Calculated properties

* Mn8C (Fm-3m): PBEsol (remark: doubtful) theoretical band-gap energy 0.00 eV
* Co<sub>2</sub>Fe<sub>7</sub> (P-3m1, No. 164), +1.5% biaxial strain parallel to (0001): HSEsol average DOS within approximately ±0.2 eV of the Fermi level 0.261 states/eV per atom, spin polarisation of the electronic states near the Fermi level -36.43 %, maximum local spin moment 2.932 μ_B
* La4In5O13 (Pbam): r2SCAN formation energy per atom -2.59 eV/atom
* AuF<sub>6</sub>GaNa<sub>2</sub> (C2/m, No. 12): GLLB-SC conduction-band effective mass 1.26 m0
* CS<sub>2</sub> (P4<sub>2</sub>/mnm, No. 136): HSE06+D3(BJ) theoretical band-gap energy 3.79 eV
* Ca<sub>2</sub>I<sub>6</sub>LiNa (R3, No. 146): r2SCAN hole effective mass m<sub>h</sub>* harmonically averaged over directions 0.916 m0
* TlSe-type In<sub>0.5</sub>Ga<sub>0.5</sub>Se, initial space group I4cm: HSE06 average DOS within approximately ±0.4 eV of the Fermi level 0.102 states/eV per atom
* PbTi<sub>5</sub> (Cmmm, No. 65): PBEsol+DMFT largest long-lived d-shell local moment in the paramagnetic state 0.626 μ_B, maximum instantaneous local moment of a d shell 1.751 μ_B, mass enhancement factor 1.376
* Au<sub>4</sub>InSbSn<sub>2</sub> (Pmm2, No. 25): SCAN+rVV10 theoretical band-gap energy 0.00 eV
* ZrTi4Ir (C2/m), +0.75% biaxial strain in the (001) plane: BEEF-vdW average volume per atom 17.5 A^3/atom
* BaCdO<sub>2</sub> (P4/mmm, No. 123): HSE06 (remark: without LO-TO splitting) highest-frequency Γ mode without LO–TO splitting 398 cm⁻¹
* CoAg (R-3m): r2SCAN average DOS within approximately ±0.2 eV of the Fermi level 0.510 states/eV per atom, average electron speed at the Fermi level 5.553 10⁵ m/s, spin polarisation of the electronic states near the Fermi level -50.60 %, maximum local spin moment 2.057 μ_B, orbital moment of the most magnetic element 0.103 μ_B
* LaP<sub>2</sub>Sc (R-3m, No. 166): OFR2 formation energy per atom -1.62 eV/atom
* Cd<sub>3</sub>Mg<sub>3</sub>Se<sub>5</sub>Te (P3m1, No. 156): HLE16 conduction-band effective mass 0.24 m0
* SbSe2 (C2/m), +1% biaxial strain in the (001) plane: LDA theoretical band-gap energy 0.58 eV
* CdMnSSe (Pmm2, No. 25): PBE0 magnetic moment per atom 1.25 μB per atom